{"compound": "tetragonal Ag3SiTe4", "space_group": "I-42m, no. 121", "system": "(100) surface, 15.4 Å film", "method": "r2SCAN+D3(BJ)-ATM", "calculated band gap [eV]": 0.00}
{"compound": "orthorhombic ordered Ga0.5Al0.5N", "space_group": "Pna2_1, no. 33", "system": "(010) surface, 9.4 Å film", "method": "hybrid DFT (HSE06)", "calculated band gap [eV]": 3.70}
{"compound": "tetragonal CrMnAl2", "space_group": "P4mm, no. 99", "system": "(110) surface, 10.2 Å film", "method": "vdW-DF2", "calculated band gap [eV]": 0.00}
{"compound": "orthorhombic ordered Ba0.75Sr0.25O", "space_group": "Amm2, no. 38", "method": "DFT (r2SCAN)", "calculated band gap [eV]": 2.11}
{"compound": "monoclinic ordered CdS0.2Te0.8", "space_group": "Cm, no. 8", "system": "(010) surface, 4.5 Å film", "method": "hybrid DFT (HSE06)", "calculated band gap [eV]": 2.80}
{"compound": "Cs2PaF7", "space_group": "C2/c", "system": "(001) surface, 13.9 Å film", "method": "hybrid DFT (HSE06)", "remark": "doubtful: this method may have relaxed the cell to another structure than the given one", "calculated band gap [eV]": 6.64}
{"compound": "tetragonal Hf2MnRh", "space_group": "P4/mmm, no. 123", "system": "(110) surface, 4.5 Å film", "method": "optB88-vdW", "calculated band gap [eV]": 0.00}
{"compound": "BaLaFeO4", "space_group": "I4mm", "system": "(100) surface, 9.4 Å film", "method": "hybrid DFT (HSE06)", "remark": "doubtful", "calculated band gap [eV]": 1.17}